Calculated properties

WC run on Li9NS3 (space group Pm-3m, no. 221) finished: calculated widest gap near the Fermi level = 2.357 eV, calculated gap between filled and empty levels = 2.357 eV
WC run on Pb2CGe (space group R3m), (11-20) surface, 6.1 Å film finished: density of states within about 0.2 eV of the Fermi level = 0.326 states/eV per atom
PBEsol run on RuFeIr6 (space group P4/mmm), Ni substituting for Ru, 1 in 4 finished: lattice constant a = 3.783 Å, lattice constant c = 7.559 Å, mean distance from the doped site to its 12 nearest neighbours = 2.680 Å, change in volume per atom = -0.636 %
PET-OMat-S (machine-learned potential) run on Ag2HgBr4 (space group I-42m), neutral Br-on-Hg antisite, 35-atom cell, from the pure elements finished: formation energy = 1.5 eV
LDA run on Ga3ZnY(100) (space group I4mm, no. 107), t_film = 10.4 Å (remark: doubtful: it includes the strain energy of another functional's geometry) finished: surface energy = 1.0 J/m²
LDA run on SnCu2Tl2Se4(110) (space group Fmm2, no. 42), t_film = 12.0 Å finished: electron affinity = 4.7 eV
PBEsol run on RuRh8, (100) film, about 8 Å thick ({110} on the underlying cubic axes), with Co for the outermost Rh (remark: doubtful) finished: density of states within about 0.2 eV of the Fermi level = 1.393 states/eV per atom
PBEsol run on TiSiC2 (space group P3m1, no. 156) finished: bulk modulus = 180 GPa
r2SCAN run on fergusonite-type europium orthoniobate, Eu-site Hf (HfEu), site fraction 1/4 (remark: doubtful: it includes the strain energy of another functional's geometry) finished: substitution energy = -2.2 eV
r2SCAN+D3(BJ)-ATM run on thortveitite-type indium pyrosilicate, In-site W (WIn), site fraction 1/6 (remark: doubtful: differences from other cells or methods may come from unequal k-meshes, smearings or other settings) finished: largest spin moment on one atom = 1.669 μB
r2SCAN-L run on Zr5Sb3 (space group P63/mcm), neutral Zr vacancy (5-fold site), 32-atom cell, Zr-rich (remark: doubtful: it includes the strain energy of another functional's geometry) finished: formation energy = 0.8 eV
SevenNet-0 (machine-learned potential) run on lanthanum fluoride sulfide (LaSF) (space group P-6m2, no. 187), (11-20) face, t_film = 16.4 Å finished: surface energy = 0.7 J/m²
BEEF-vdW run on Ir2SrBa (space group Pmc2_1, no. 26) finished: density of states within about 0.4 eV of the Fermi level = 0.605 states/eV per atom, energy of mixing from BaIr and SrIr in the Pnma structure = 6.796 meV/atom
PBEsol run on Zn5Co2La (space group Immm, no. 71) finished: calculated band gap = 0.0 eV
LDA run on Sc4BiTe2Se (space group P2/m), Cl substituting for Se, 1 in 4 (remark: doubtful: it includes the strain energy of another functional's geometry) finished: substitution energy = 1.0 eV
BEEF-vdW run on rhombohedral elemental antimony, substitutional Ti (TiSb), site fraction 1/32 finished: density of states within about 0.4 eV of the Fermi level = 0.447 states/eV per atom
HSE12 run on La2PTe (space group R-3m, no. 166), Te-site Se (SeTe), site fraction 1/7 finished: density of states within about 0.4 eV of the Fermi level = 0.322 states/eV per atom
HSE06 run on Hf3C2 (space group C2/m, no. 12) finished: calculated band gap = 0.0 eV
MACE-MPA-0 (machine-learned potential) run on ZrTiGe2O8 (space group Cm), neutral H interstitial, 36-atom cell, from the pure elements finished: formation energy = -0.8 eV
r2SCAN run on SnCd2Se3S (space group Cm, no. 8) finished: hole mass (harmonic mean over directions) = 0.458 m_e, energy of mixing from Cd2SnSe4 and Cd2SnS4 in the I-42m structure = 1.696 meV/atom
r2SCAN run on La3Au2Ag3 (space group P-62m), (10-10) surface, 12.9 Å film finished: work function = 2.9 eV
MACE-MPA-0 (machine-learned potential) run on Ti3VC2N2 (space group Cm), (010) surface, 4.5 Å film finished: surface energy = 3.1 J/m²
PBEsol run on Ni5Mn(010) (space group Cmmm, no. 65), t_film = 20.9 Å finished: mean distance to the nearest neighbour = 2.438 Å, distance between the film's outermost nuclei = 19.06 Å, shortest distance between two atoms = 2.404 Å
PBEsol run on BaSiO3 (space group P212121), Ga substituting for Si, 1 in 8 finished: net spin moment of the cell = 1 μB, largest spin moment on one atom = 0.264 μB